Computed values

crystal; symmetry; system; theory; remark; calculated band gap [eV]
Sn8TeSe7; Cm; -; HSE06 hybrid DFT; -; 1.01
C8H20Cu2I2N4S4; P-1, triclinic; under 1 GPa pressure; r2SCAN+D3(BJ); doubtful: the cell may not be fully relaxed; 2.20
Ga3B4N4P3; R3m; -; MS-B86bl; -; 0.00
C6Cl2N2S4; P21/c, monoclinic; under 2 GPa pressure; HISS; -; 1.26
CrN; I4/mmm; -; HSE06 hybrid DFT; doubtful; 1.08
As2CaCo2; I4/mmm, tetragonal; -; HISS; -; 0.00
Al2Ge2Sr3; Immm, orthorhombic; -2.25% equibiaxial strain in (100), other strain components zero; DFT (PBEsol); -; 0.00
AgBr5Mg2; Cmcm, orthorhombic; -; HSE06 hybrid DFT; -; 3.63